* amorphous mixed oxide of indium, gallium and zinc in the atomic proportions 2:3:1, O atom (bonded to 4 In; 2.95 Å from the defect) at an O vacancy holding two H (charge +2; as one H on metal and a hydroxyl; the missing O was bonded to 1 In and 2 Ga; nearest metals Ga at 1.9 Å, In at 1.9 Å, Ga at 3.1 Å, Ga at 3.2 Å and Ga at 3.6 Å): LAK on r2SCAN geometries (remark: such values missed their lab check; a learned potential made the glass; includes a lasting rearrangement of the glass) ¹⁷O quadrupole coupling constant (C_Q) 1.75 MHz
* amorphous In-Ga oxide (In:Ga = 1:5), O atom (bonded to 3 Ga at 1.83 to 1.95 Å) (the highest in coupling of 3 such), defect-free, quenched sample 7: r2SCAN with semicore states (remark: such values missed their lab check; a learned potential made the glass; the sign means little, as η is near 1) ¹⁷O quadrupole coupling constant (C_Q) 5.70 MHz
* amorphous In-Ga-O with In:Ga = 1:2, O atom (bonded to 2 In and 1 Ga; 2.17 Å from the defect) at interstitial H (charge +1; as a hydroxyl; nearest metals Ga at 2.4 Å, Ga at 2.5 Å, In at 3.0 Å, Ga at 3.2 Å and Ga at 3.3 Å): HSE06 on r2SCAN geometries (remark: such values missed their lab check; a learned potential made the glass; includes a lasting rearrangement of the glass) ¹⁷O quadrupole coupling constant (C_Q) 4.19 MHz
* amorphous In-Zn-O with In:Zn = 1:5, O atom (bonded to 4 Zn at 1.97 to 2.16 Å), defect-free, quenched sample 4: r2SCAN with semicore states (remark: such values missed their lab check; a learned potential made the glass) ¹⁷O quadrupole coupling constant (C_Q) -1.77 MHz
* non-crystalline InGaZnO₄, O atom (bonded to 2 In and 1 Ga; 3.94 Å from the defect) at interstitial H (charge +1; as a hydroxyl; nearest metals Ga at 2.3 Å, In at 2.5 Å, Zn at 2.5 Å, In at 2.8 Å and In at 3.4 Å): LAK on r2SCAN geometries (remark: such values missed their lab check; a learned potential made the glass; includes a lasting rearrangement of the glass) ¹⁷O quadrupole coupling constant (C_Q) 3.68 MHz
* amorphous Ga-Zn-O with Ga:Zn = 5:1, O atom (bonded to 3 Ga at 1.81 to 2.10 Å), defect-free, quenched sample 3: r2SCAN with semicore states (remark: such values missed their lab check; a learned potential made the glass) ¹⁷O quadrupole coupling constant (C_Q) 5.13 MHz
* amorphous In-Zn-O with In:Zn = 2:1, O atom (bonded to 2 In and 2 Zn; to 1 In and 3 Zn without the defect; 3.99 Å from the defect) at interstitial H (charge +1; as a hydroxyl; nearest metals In at 2.6 Å, In at 2.6 Å, In at 2.9 Å, In at 3.4 Å and In at 3.5 Å): LAK on r2SCAN geometries (remark: such values missed their lab check; a learned potential made the glass) ¹⁷O quadrupole coupling constant (C_Q) 1.90 MHz
* amorphous In-Ga-Zn oxide (In:Ga:Zn = 1:4:1), O atom (bonded to 2 Ga and 1 Zn; 2.90 Å from the defect) at interstitial H (charge +1; as a hydroxyl; nearest metals Zn at 2.4 Å, Ga at 2.5 Å, Ga at 2.5 Å, In at 2.7 Å and In at 2.8 Å): LAK on r2SCAN geometries (remark: such values missed their lab check; a learned potential made the glass) ¹⁷O quadrupole coupling constant (C_Q) 4.97 MHz
* amorphous Ga-Zn oxide (Ga:Zn = 2:1), O atom (bonded to 2 Ga and 1 Zn; 3.82 Å from the defect) at an O vacancy holding two H (charge 0; as two H on metals; the missing O was bonded to 2 Ga and 1 Zn; nearest metals Ga at 1.7 Å, Ga at 1.9 Å, Zn at 2.0 Å, Zn at 3.0 Å and Ga at 3.1 Å): LAK on r2SCAN geometries (remark: such values missed their lab check; a learned potential made the glass) ¹⁷O quadrupole coupling constant (C_Q) 5.11 MHz
* amorphous mixed oxide of indium, gallium and zinc in the atomic proportions 2:1:3, O atom (bonded to 2 In and 2 Zn; 3.08 Å from the defect) at an O vacancy holding two H (charge +2; as one H on metal and a hydroxyl; the missing O was bonded to 3 In and 1 Zn; nearest metals In at 2.0 Å, Zn at 2.3 Å, In at 2.4 Å, In at 2.8 Å and Zn at 2.8 Å): HSE06 on r2SCAN geometries (remark: such values missed their lab check; a learned potential made the glass) ¹⁷O quadrupole coupling constant (C_Q) -2.34 MHz
* amorphous Ga-Zn oxide (Ga:Zn = 1:2), O atom (bonded to 2 Ga and 1 Zn; 3.31 Å from the defect) at interstitial H (charge +1; as a hydroxyl; nearest metals Ga at 2.5 Å, Zn at 2.6 Å, Zn at 2.7 Å, Ga at 2.8 Å and Zn at 3.0 Å): DFT-r2SCAN (remark: such values missed their lab check; a learned potential made the glass; includes a lasting rearrangement of the glass; the sign means little, as η is near 1) ¹⁷O quadrupole coupling constant (C_Q) -5.15 MHz, asymmetry η_Q of the quadrupole coupling tensor 0.99
* amorphous In-Zn-O with In:Zn = 1:2, O atom (bonded to 3 In and 1 Zn at 1.99 to 2.40 Å), defect-free, quenched sample 5: LAK on r2SCAN geometries (remark: such values missed their lab check; a learned potential made the glass) ¹⁷O quadrupole coupling constant (C_Q) -1.79 MHz